Simulation summary

When the reaction MoOF4 → MoOF3* + F* at a full inhibitor layer of bis(dimethylamino)dimethylsilane (bound by SiMe2(NMe2)2 → SiC6H17N2* + ½ H2; 2.0 per nm²) on Mo (110), bare (surface cell area 1.54 nm²) is calculated with optB88-vdW//r²SCAN+rVV10 (remark: not checked against measurements; its electronic state is in doubt; the inhibitors move aside, over an unknown barrier), the saddle-point energy relative to the isolated reactants is -3.32 eV and the barrier height measured from the adsorbed state is 0.24 eV.

We ran optB88-vdW//r²SCAN+rVV10 on the reaction [C5H7O2]* + HfCpCl3 → Cl* + [C5H7O2]Hf(C5H5)Cl2* (HfCpCl3 = trichloro(cyclopentadienyl)hafnium) at a full inhibitor layer of acetylacetone (enol) (bound by Hacac → C5H7O2* + ½ H2; 2.7 per nm²) on W (110), bare (surface cell area 1.48 nm²) (remark: not checked against measurements; from a constrained structure, not a true saddle) and found that its saddle-point energy relative to the isolated reactants is 1.27 eV and its barrier height measured from the adsorbed state is 1.94 eV.

We ran r²SCAN on r²SCAN+rVV10 geometries on the reaction Si-O + NH3 → Si-NH2 + H-O of one molecule with one Si-O bond in hydrogen-free silicon oxycarbide glass with 9 atomic percent carbon (simulated as Si42C10O64) (one site chosen for a low-lying TS, d(Si–O) = 1.67 Å, ∠Si–O–Si = 158°, 4 O on the attacked Si, 2 Si on the leaving O) (remark: barely checked against measurements; the glass is a bond-switching model; probably about 0.2 eV too low, to judge by coupled cluster on molecules) and found that its TS energy (relative to the isolated molecule and bare glass) is -0.21 eV.

When the reaction Si-O + HF → Si-F + H-O of one molecule with one Si-O bond in OSG network (SiCOH) of composition Si27C18O45H54 with 1.5 silicon atoms per CH3 group (lowest located in a site search for this bond type) is calculated with PBE0-D3(BJ) on r²SCAN+rVV10 geometries (remark: barely checked against measurements; the glass is a bond-switching model; probably about 0.2 eV too low, to judge by coupled cluster on molecules), the TS energy (relative to the isolated molecule and bare glass) is 0.69 eV.

When the reaction [C2H3O2]* + Ru(C6H6)(chd) → [C2H3O2]Ru(C6H6)* + chd (Ru(C6H6)(chd) = (benzene)(1,3-cyclohexadiene)ruthenium) at a full inhibitor layer of acetic acid (bound by AcOH → C2H3O2* + ½ H2; 5.6 per nm²), less one molecule per cell, on bare TiN(100) (1.78 nm² cell) is calculated with r²SCAN+rVV10 (remark: not checked against measurements; from a constrained structure, not a true saddle; its electronic state is in doubt), the saddle-point energy relative to the isolated reactants is 3.19 eV and the barrier height measured from the adsorbed state is 4.32 eV.

We ran r²SCAN+rVV10 on the reaction Ru(tmm)(CO)3 → C7H5O3Ru* + H* (by C-H scission; Ru(tmm)(CO)3 = tricarbonyl(trimethylenemethane)ruthenium) at a full inhibitor layer of 1,2,4-triazole (bound by triazole → C2H3N3*; 3.8 per nm²) on Ru (0001), bare (surface cell area 1.57 nm²) (remark: not checked against measurements) and found that its saddle-point energy relative to the isolated reactants is 0.43 eV, its barrier height measured from the adsorbed state is 1.17 eV, its change in transition-state energy due to the inhibitor (inhibited − uninhibited, most favorable site on each) is 4.07 eV and its ΔE_rxn (separated reactants → adsorbed products) is -0.28 eV.

When the reaction Si-N + HF → Si-F + H-N of one molecule with one Si-N bond in amorphous SiBCN network in which 8% of the atoms are hydrogen (simulation cell Si28B24N54C8H10) (at one 1.83 Å bond picked for a low product, with the attacked Si bonded to 3 N and 1 C, and the leaving N to 1 B and 2 Si at angles of 97° and 127° to the bond) is calculated with PBE0-D3(BJ) on r²SCAN+rVV10 geometries (remark: barely checked against measurements; the glass is a bond-switching model; this glass's gap and easiest reactions may be those of defects; probably about 0.2 eV too low, to judge by coupled cluster on molecules), the TS energy (relative to the isolated molecule and bare glass) is 0.20 eV and the E_act with respect to the molecule's most favorable state next to the bond is 0.45 eV.

We ran HSE06-D3(BJ)//r²SCAN+rVV10 on the reaction [C2H2N3]* + HfCl4 → Cl* + [C2H2N3]HfCl3 at a full inhibitor layer of 1,2,4-triazole (bound by triazole + NH2* → C2H2N3* + NH3; 3.4 per nm²) on a-Si3N4 with 4.3 NH2/nm² and 4.3 NH/nm² (surface cell area 1.16 nm²) (remark: not checked against measurements; its edge-sharing tetrahedra may be unusually reactive; one patch of a glass that a learned potential made; the slab has a lower form) and found that its saddle-point energy relative to the isolated reactants is 0.59 eV, its barrier height measured from the adsorbed state is 2.19 eV, its ΔE_rxn (separated reactants → adsorbed products) is -0.78 eV and its reaction energy from the separated reactants to the separated products is 0.16 eV.

We ran optB88-vdW//r²SCAN+rVV10 on the reaction O-H* + HfCl4 → O-HfCl3* + HCl at a full inhibitor layer of acetic acid (bound by AcOH + OH* → C2H3O2* + H2O; 3.4 per nm²), less one molecule per cell, on amorphous WO3 with 4.1 OH per nm² (a model of tungsten's native oxide) (1.46 nm² cell) (remark: not checked against measurements; one patch of a glass that a learned potential made) and found that its saddle-point energy relative to the isolated reactants is -0.56 eV, its change in transition-state energy due to the inhibitor (inhibited − uninhibited, most favorable site on each) is 0.22 eV and its ΔE_rxn (separated reactants → adsorbed products) is -0.60 eV.

When the reaction O-H* + MoCl5 → O-MoCl4* + HCl at a full inhibitor layer of butylsilane (bound by SiH3(nBu) + H* → SiC4H11* + H2; 2.7 per nm²), less one molecule per cell, on non-crystalline Al2O3 with 7.2 surface OH groups per square nanometer (surface cell area 1.11 nm²) is calculated with rev-vdW-DF2//r²SCAN+rVV10 (remark: not checked against measurements; one patch of a glass that a learned potential made; the slab has a lower form), the saddle-point energy relative to the isolated reactants is -0.11 eV, the barrier height measured from the adsorbed state is 1.03 eV, the change in transition-state energy due to the inhibitor (inhibited − uninhibited, most favorable site on each) is 0.90 eV, the ΔE_rxn (separated reactants → adsorbed products) is -0.54 eV and the reaction energy from the separated reactants to the separated products is -0.44 eV.

We ran optB88-vdW//r²SCAN+rVV10 on the reaction [C4H7O]* + Ru(EtCp)2 → EtCp* + [C4H7O]Ru(EtCp)* (Ru(EtCp)2 = bis(ethylcyclopentadienyl)ruthenium) at a full inhibitor layer of butanal (bound by butanal → C4H7O* + ½ H2; 6.1 per nm²) on bare Co(0001) (1.47 nm² cell) (remark: not checked against measurements; a structure isn't fully relaxed; a surface atom is drawn up, over an unknown barrier; from a constrained structure, not a true saddle) and found that its saddle-point energy relative to the isolated reactants is 7.91 eV and its barrier height measured from the adsorbed state is 8.58 eV.

We ran PBE0-D3(BJ) on r²SCAN+rVV10 geometries on the reaction Si-OH + HCl → Si-Cl + H2O of one molecule with one Si-OH bond in amorphous SiO2 containing one OH for every six silicon atoms (simulated as Si36O75H6) (scission of one typical 1.62 Å bond, first shell of attacked Si: 4 O, of departing O: 1 H + 1 Si, O-centered angle involving this bond 114°) (remark: barely checked against measurements; the glass is a bond-switching model; probably about 0.2 eV too low, to judge by coupled cluster on molecules; the highest of 2 saddles) and found that its TS energy (relative to the isolated molecule and bare glass) is 0.91 eV and its E_act with respect to the molecule's most favorable state next to the bond is 1.38 eV.

When the reaction MoCl5 → MoCl4* + Cl* at a full inhibitor layer of bis(dimethylamino)dimethylsilane (bound by SiMe2(NMe2)2 + H* → SiC4H12N* + C2H7N; 2.0 per nm²) on non-crystalline TiO2 with 4.1 surface OH groups per square nanometer (surface cell area 1.46 nm²) is calculated with r²SCAN+rVV10 (remark: not checked against measurements; one patch of a glass that a learned potential made), the saddle-point energy relative to the isolated reactants is -0.64 eV and the change in transition-state energy due to the inhibitor (inhibited − uninhibited, most favorable site on each) is 0.77 eV.

We ran rev-vdW-DF2//r²SCAN+rVV10 on the reaction [C4H10O3P]* + Ru(tmm)(CO)3 → [C4H10O3P]Ru(tmm)(CO)2* + CO (Ru(tmm)(CO)3 = tricarbonyl(trimethylenemethane)ruthenium) at a full inhibitor layer of butylphosphonic acid (bound by BuPO3H2 + H* → PC4H10O3* + H2; 5.1 per nm²) on Si(100)-(2×1), with one H on each dimer atom (1.18 nm² cell) (remark: not checked against measurements; from a constrained structure, not a true saddle) and found that its saddle-point energy relative to the isolated reactants is 5.79 eV and its barrier height measured from the adsorbed state is 6.18 eV.

When the reaction HfI4 → HfI3* + I* at a full inhibitor layer of pyridine (bound by pyridine → C5H4N* + ½ H2; 4.7 per nm²) on Cu (111), bare (surface cell area 1.48 nm²) is calculated with rev-vdW-DF2//r²SCAN+rVV10 (remark: not checked against measurements; the inhibitors move aside, over an unknown barrier), the saddle-point energy relative to the isolated reactants is 0.59 eV, the barrier height measured from the adsorbed state is 1.16 eV, the change in transition-state energy due to the inhibitor (inhibited − uninhibited, most favorable site on each) is 2.56 eV and the ΔE_rxn (separated reactants → adsorbed products) is 0.44 eV.

When the reaction CoCp(CO)2 → Co(C5H5)(CO)* + CO (CoCp(CO)2 = dicarbonyl(cyclopentadienyl)cobalt) at a full inhibitor layer of bis(dimethylamino)dimethylsilane (bound by SiMe2(NMe2)2 + H* → SiC4H12N* + C2H7N; 0.7 per nm²) on methylated amorphous SiO2 (a model of SiOCH), with 2.8 Si-CH3 and 1.4 OH per nm² (1.45 nm² cell) is calculated with r²SCAN+rVV10 (remark: not checked against measurements; one patch of a glass that a learned potential made; the slab may have a lower form), the saddle-point energy relative to the isolated reactants is 1.96 eV, the barrier height measured from the adsorbed state is 2.53 eV, the change in transition-state energy due to the inhibitor (inhibited − uninhibited, most favorable site on each) is 0.75 eV, the ΔE_rxn (separated reactants → adsorbed products) is 1.81 eV and the reaction energy from the separated reactants to the separated products is 1.96 eV.

We ran r²SCAN+rVV10 on the reaction Ru(tmm)(CO)3 → Ru(tmm)(CO)2* + CO* (Ru(tmm)(CO)3 = tricarbonyl(trimethylenemethane)ruthenium) on bare Ir(111) (1.02 nm² cell) (remark: this method missed its lab check on barriers) and found that its saddle-point energy relative to the isolated reactants is -3.21 eV.

We ran rev-vdW-DF2 on r²SCAN+rVV10 geometries on the reaction Si-CH3 + HF → Si-F + CH4 of one molecule with one Si-CH3 bond in amorphous organosilicate dielectric (SiCOH) averaging 0.33 methyl groups per silicon atom (simulated as Si30C10O55H30) (single typical site: bond length 1.83 Å, Si under attack with 3 O and 1 C neighbors, departing C with 3 H and 1 Si neighbors and angles to the bond of 110°, 110° and 112°) (remark: barely checked against measurements; the glass is a bond-switching model; probably about 0.2 eV too low, to judge by coupled cluster on molecules) and found that its TS energy (relative to the isolated molecule and bare glass) is 1.41 eV and its E_act with respect to the molecule's most favorable state next to the bond is 1.82 eV.

When the reaction Si-C + H2O → Si-OH + H-C of one molecule with one Si-C bond in non-crystalline SiC hydrogenated to 42 at.% H (cell formula Si40C44H60) (at one bond of length 1.92 Å chosen for a low saddle-point energy, nearest neighbours 1 H and 3 C for the attacked Si and 4 Si for the leaving C (at 82°, 110° and 130° relative to the bond)) is calculated with PBE0-D3(BJ) on r²SCAN+rVV10 geometries (remark: barely checked against measurements; the glass is a bond-switching model; probably about 0.2 eV too low, to judge by coupled cluster on molecules), the TS energy (relative to the isolated molecule and bare glass) is 1.00 eV and the E_act with respect to the molecule's most favorable state next to the bond is 0.97 eV.

We ran r²SCAN+rVV10 on the reaction [C4H9O3P]H* + MoCl5 → [C4H9O3P]MoCl4* + HCl at a full inhibitor layer of butylphosphonic acid (bound by BuPO3H2 + OH* → PC4H10O3* + H2O; 5.6 per nm²), less one molecule per cell, on model native oxide of Cu: Cu2O(100), bridging OH coverage 5.6 per nm² (surface cell area 1.43 nm²) (remark: not checked against measurements; from a constrained structure, not a true saddle; the reference layer relaxed to a lower form; the true top may be higher) and found that its saddle-point energy relative to the isolated reactants is 0.60 eV.

When the reaction MoCl5 → MoCl4* + Cl* at a full inhibitor layer of acetylacetone (enol) (bound by Hacac + OH* → C5H7O2* + H2O; 3.0 per nm²), less one molecule per cell, on hydroxylated monoclinic ZrO2(-111), with 4.5 bridging OH per nm² (1.33 nm² cell) is calculated with HSE06-D3(BJ)//r²SCAN+rVV10 (remark: not checked against measurements; an unconfirmed saddle; the reference layer relaxed to a lower form), the saddle-point energy relative to the isolated reactants is -2.20 eV and the change in transition-state energy due to the inhibitor (inhibited − uninhibited, most favorable site on each) is 1.22 eV.

We ran PBE0-D3(BJ) on r²SCAN+rVV10 geometries on the reaction Si-N + CH3OH → Si-OCH3 + H-N of one molecule with one Si-N bond in hydrogenated a-SiCN containing 39 atom % H (Si36N22C28H54 supercell) (lowest located in a site search for this bond type) (remark: barely checked against measurements; the glass is a bond-switching model; probably about 0.2 eV too low, to judge by coupled cluster on molecules; the attacked bond doesn't fully break) and found that its TS energy (relative to the isolated molecule and bare glass) is 0.38 eV.

When the reaction Si-O + HF → Si-F + H-O of one molecule with one Si-O bond in a-Al2SiO5 (lowest located in a site search for this bond type) is calculated with r²SCAN+rVV10 (remark: barely checked against measurements; a learned potential made the glass; probably about 0.2 eV too low, to judge by coupled cluster on molecules; the search is unsure in glasses with a metal; the molecule may have easier ways to react; the attacked bond doesn't fully break), the TS energy (relative to the isolated molecule and bare glass) is -0.28 eV.

We ran PBE0-D3(BJ) on r²SCAN+rVV10 geometries on the reaction Si-C + H2 → Si-H + H-C of one molecule with one Si-C bond in amorphous SiOCN network in which 11% of the atoms are hydrogen (simulation cell Si40O40N18C10H14) (at one 1.99 Å bond picked for a low transition state, with the attacked Si bonded to 2 O, 1 N and 1 C, and the leaving C to 4 Si at angles of 101°, 109° and 119° to the bond) (remark: barely checked against measurements; the glass is a bond-switching model; other bonds change too; probably about 0.2 eV too low, to judge by coupled cluster on molecules) and found that its TS energy (relative to the isolated molecule and bare glass) is 1.79 eV and its E_act with respect to the molecule's most favorable state next to the bond is 1.95 eV.